Calculated properties

Crystal & Space group & Case & Method & Remark & Result \\
\hline
Si–N bond scission by N(CH$_3$)$_4$⁺/OH⁻ in water for the Si(NH$_2$)F$_2$-NHSiH$_3$ cluster model of silicon nitride & - & 3 further explicit waters, etchant at 1 mol/L, its parts already together, associative path & ωB97M-V/SMD//B3LYP-D4 & this method missed its lab check & electronic complexation energy (reactant complex minus separated reactants) -33.1 kJ mol⁻¹; electronic energy of adduct IM1 with respect to the separated reactants -130.4 kJ mol⁻¹; electronic energy of TS2 (H transfer) relative to the separated reactants -63.8 kJ mol⁻¹; E$_{elec}$ rel. to isolated reactants (2nd intermediate, adduct) -77.4 kJ mol⁻¹; electronic energy of TS3 (Si–N bond cleavage and H transfer) relative to separated reactants -71.3 kJ mol⁻¹; E$_{el}$(product complex) − E$_{el}$(separated reactants) -155.0 kJ mol⁻¹ \\
HZO (HfZrO$_4$) & Pc, No. 7 & Ta$_\text{Hf}$-Ga$_\text{Hf}$ pair, polar orthorhombic phase, Hf and Zr in alternate (001) planes, charge +1, spin 1/2, about C1 symmetry, nucleus: Ta with 7 O at 1.92 to 2.27 Å, part of the defect, 4.22 Å from the atom with the most spin & PBEsol on HSE06 geometries & a lower, rearranged state exists & ∫(ρ↑ − ρ↓) dV over the atom's Voronoi cell 0.000 electrons \\
gaseous Ta(NtBu)(OH)2 & - & name: (tert-butylimido)dihydroxotantalum & binary-encounter-Bethe (BEB) theory on G0W0 levels//ωB97X-D3(BJ) & not checked against measurements & total EI cross section (50 eV) 22.4 Å²; total EI cross section (70 eV) 23.7 Å²; total EI cross section (100 eV) 23.1 Å²; total EI cross section (200 eV) 18.5 Å²; total EI cross section (500 eV) 11.0 Å²; total EI cross section (1000 eV) 6.66 Å² \\
Ru$_2$Al$_3$ & I4/mmm, No. 139 & random substitution of ruthenium by fluorine, 6.0 per 100 lattice sites, or 15% of the Ru sites, atoms at rest, averaged over directions & r²SCAN + Kubo-Greenwood on PBEsol geometries & many defects may have changed form on relaxing; not fully relaxed & electrical resistivity in the T → 0 limit 185 μΩ·cm; specific residual resistivity of the defects ρ$_0$/c 31 μΩ cm per % of sites \\
gaseous Co(CO)2(NO)(N2) & - & name: dicarbonyl(dinitrogen)(nitrosyl)cobalt & binary-encounter-Bethe (BEB) theory on G0W0 levels//ωB97X-D3(BJ) & not checked against measurements; spin-contaminated & total EI cross section (10 eV) 0.379 Å²; total EI cross section (12 eV) 0.968 Å²; total EI cross section (15 eV) 1.76 Å²; total EI cross section (20 eV) 4.12 Å²; total EI cross section (30 eV) 8.87 Å²; total EI cross section (50 eV) 13.6 Å² \\
amorphous Al$_2$O$_3$/amorphous SiO$_2$ heterostructure & - & O atom (bonded to 3 Al at 1.72 to 1.91 Å; 2.6 Å from the defect's centre; 5.3 Å into the amorphous Al2O3 from the interface) at an O vacancy (charge +2; 5.2 Å into the amorphous Al2O3 from the interface) in a stack & r²SCAN ΔSCF on HSE06 geometries & atoms' shifts narrowly missed their lab check; one small model of the interface; includes a wider rearrangement of the stack & O 1s chemical shift from the average binding energy in the bulk-like region of the amorphous Al$_2$O$_3$ in the absence of the defect 0.62 eV \\
the gas-phase ligand exchange Mo(CH2CHCH2)4 + SiH2Cl2 → Mo(CH2CHCH2)3Cl + SiH2ClCH2CHCH2 & - & - & ωB97X-D3(BJ) & - & internuclear separation of the reacting Mo–C bond in the first reactant 2.29 Å; Mo–C Mayer bond order in the first reactant (reacting bond) 1.93; q$_{Hirshfeld}$(Mo) in the first reactant 0.48 e; reacting Si-Cl bond distance in reactant 2 2.04 Å; Mayer bond index for the Si-Cl bond that reacts in the second reactant 1.18; q$_{Hirshfeld}$(Si) in reactant 2 0.35 e \\
isolated slab with 6 metal-atom layers built from bulk ferroelectric Pca21 Hf$_{0.5}$Zr$_{0.5}$O$_2$ in the (100) orientation & - & polar axis c, Hf and Zr in alternate planes, 1×2 cell, bare, doped with 1 Ta for Hf and 1 N for O per 51 Å² cell, dopants in the middle layers & PBEsol on r²SCAN+rVV10 geometries & not checked against measurements; the doped film is only metastable; its sign can depend on which middle layer the dopants took & doping-induced change in the vacuum-level step (face with the higher undoped vacuum level minus face with the lower) -0.10 eV \\